DFT results

r2SCAN ΔSCF predicts that the C-Ga pair (C_O–Ga_Al) in alpha-Al2O3 (charge +2, atom: Al with 5 O at 1.78 to 2.02 Å and 1 C at 2.05 Å, 2.0 Å from the defect) (remark: such values missed their lab check, which had only other elements) has an Al 2p XPS chemical shift relative to the defect-free host of 0.79 eV, an initial-state term of ΔEB(Al 2p) (defective minus perfect crystal) of 0.97 eV and a final-state contribution to the Al 2p core-level shift relative to the perfect crystal of -0.18 eV.